| formula | space group | case | theory | remark | defect formation energy [eV] |
|---|---|---|---|---|---|
| Pb4 Se1 Te3 | Pmmm, orthorhombic | neutral Pb vacancy (site 1 of 3), 32-atom supercell, referenced to the pure elements | GGA-PBEsol | doubtful | 2.12 |